Computed values

compound	case	method	remark	core-level C 1s binding energy (from the vacuum level of the adsorbate-free surface, calibrated to one measured line) [eV]
amorphous SiO2 after drying, with 1.4 free OH/nm² and exposed, strained Si centers	C atom (bonded to 3 H and C; one of 4 alike) of intact adsorbed Si(OEt)4, coverage 0.69 × 10¹⁴ cm⁻²	HSE06 ΔSCF on r²SCAN+rVV10 geometries	its lab check passed, but had no case like this; one small patch, and a learned potential made the glass; the surface is metastable, as it has a lower form; at best metastable, as a reacted form is lower	291.02
fluorinated m-HfO2(-111) at a coverage of 18.3 F atoms nm⁻²	C atom (bonded to 3 H and C; C-C 1.54 Å; one of 2 alike) of intact adsorbed AlEt3, coverage 0.76 × 10¹⁴ cm⁻²	r²SCAN ΔSCF on r²SCAN+rVV10 geometries	its lab check passed, but had no case like this; the surface is metastable, as it has a lower form; partly dissociated, with a bond stretched by over 18%; a bond of the surface opens	290.31
β-Si3N4(0001) with 6.0 NH2 and 6.0 NH per nm²	C atom (in C5H4F3O2, which has no bond to the surface; bonded to O and 2 C; one of 2 alike) of reacted trifluoroacetylacetone (enol) (split into C5H4F3O2 (with no bond to the surface) and H (on N)), coverage 0.67 per nm²	PBEsol ΔSCF on r²SCAN+rVV10 geometries	its lab check passed, but had no case like this; other products may be lower	290.78